Simulation summary

Within PBE, a (010) slab of Si3Ge (No. 9) (film thickness: 10.1 Å, termination: H) is found to have a surface energy γ relative to the bulk crystal and gas-phase H2 of 0.119 J/m².

Within PBE, the (111) surface of diamond-cubic Ge (Fd-3m) (16.6 Å film, hydrogen-capped) is found to have a surface energy γ relative to the bulk crystal and gas-phase H2 of 0.296 J/m².

Within PET-OMat-S (machine-learned potential), a (10-10) slab of hexagonal diamond Si (film thickness: 13.3 Å, termination: H) is found to have a surface energy γ relative to the bulk crystal and gas-phase H2 of 0.083 J/m².

Within PBEsol, a (11-20) slab of SnSiGe2 (No. 160) (film thickness: 6.2 Å, termination: H) is found to have a surface energy γ relative to the bulk crystal and gas-phase H2 of 0.246 J/m².

A (110) slab of zinc-blende SnGe (film thickness: 11.0 Å, termination: H) was studied in PW91 (remark: doubtful: it includes the strain energy of another functional's geometry), where its surface energy γ relative to the bulk crystal and gas-phase H2 equals 0.412 J/m².

A (010) slab of SnSi2 (No. 44) (film thickness: 18.6 Å, termination: H) was studied in PBE, where its surface energy γ relative to the bulk crystal and gas-phase H2 equals 0.293 J/m².

Within LDA, the (11-20) surface of SnGe3 (P3m1) (6.3 Å film, hydrogen-capped) is found to have a surface energy γ relative to the bulk crystal and gas-phase H2 of 0.188 J/m².

The (010) surface of SnSi2Ge3 (Imm2) (18.2 Å film, hydrogen-capped) was studied in r²SCAN, where its surface energy γ relative to the bulk crystal and gas-phase H2 equals 0.242 J/m².